Calculated properties

## amorphous Ga2O3, Ga atom (neighbours O at 1.90, 1.91, 1.97 and 2.05 Å; H at 1.57 Å; nearest metal Ga at 3.04 Å; 1.57 Å from the defect) at interstitial H (charge -1; as H on metal; nearest metals Ga at 1.6 Å, Ga at 2.5 Å, Ga at 3.0 Å, Ga at 3.2 Å and Ga at 3.3 Å)
r²SCAN ΔSCF results
remark: not checked against measurements; a learned potential made the glass; usually not the lowest form at this charge; includes a lasting rearrangement of the glass; without the cell's charged background, about 0.2 eV higher per unit of positive charge
core-level Ga 2p binding-energy shift (relative to its element's mean in the defect-free film): -0.66 eV